When the point defect H(i)[0] in CdZnSSe (P3m1) (36 atoms/cell) is calculated with DFT (r2SCAN) (remark: doubtful: the moment doesn't fit the electron count, so bands are partly filled on this k-mesh), the net spin moment of the cell is 0.778 μB and the largest spin moment on one atom is 0.103 μB. We ran DFT (PBEsol) on a neutral As vacancy in Ca2AuAs (Immm) (under -3% of biaxial strain in the (110) plane (on the ordered crystal's own axes), 32-atom cell) (remark: doubtful) and found that its net spin moment of the cell is 0.124 μB and its largest spin moment on one atom is 0.002 μB. When Ca substituting for Li in NaLiN2O6 (R-3) (1 in 4) is calculated with DFT (PBE) (remark: doubtful: the moment doesn't fit the electron count, so bands are partly filled on this k-mesh), the net spin moment of the cell is 0.777 μB and the largest spin moment on one atom is 0.057 μB. When the point defect N(O) (site 1 of 3) in InAlO3 (R3m) (x_N = 16.7%) is calculated with LDA (VWN), the net spin moment of the cell is 1 μB and the largest spin moment on one atom is 0.640 μB. When the point defect Vac(Sc)[0] (site 1 of 2) in Sc4AlN5 (C2/m) (30 atoms/cell) is calculated with DFT (PBEsol) (remark: doubtful), the net spin moment of the cell is 0.407 μB and the largest spin moment on one atom is 0.061 μB. We ran DFT (PBEsol) on the point defect Vac(In)[0] (site 2 of 4) in In4GaAs5 (Cm) (30 atoms/cell) (remark: doubtful: the moment doesn't fit the electron count, so bands are partly filled on this k-mesh) and found that its net spin moment of the cell is 0.717 μB and its largest spin moment on one atom is 0.059 μB. When the point defect Al(Sn) in Sn2GeSiO8 (C2) (1-in-4 replacement) is calculated with DFT (PBEsol), the net spin moment of the cell is 1 μB and the largest spin moment on one atom is 0.165 μB. We ran optB88-vdW on the point defect Hf(Ta) in K3TaO8 (I-42m) (1-in-4 replacement) and found that its net spin moment of the cell is 1 μB and its largest spin moment on one atom is 0.117 μB.